Simulation summary

With LDA, we obtain for a nanosheet of 2H-cadmium iodide (4L) a hole effective mass (harmonic mean over directions) of 0.573 m_e.
With r2SCAN, we obtain for Sn$_{5}$ZnO$_{6}$ (#6) a hole effective mass (harmonic mean over directions) of 0.766 m_e.
Calculations on Fe$_{4}$Sb$_{3}$AsS$_{4}$ (#1) with PBEsol (remark: doubtful) yield a hole effective mass (harmonic mean over directions) of 1.000 m_e.
With PBEsol, we obtain for MgZnAl$_{4}$S$_{8}$ (#216) (remark: doubtful) a hole effective mass (harmonic mean over directions) of 0.694 m_e.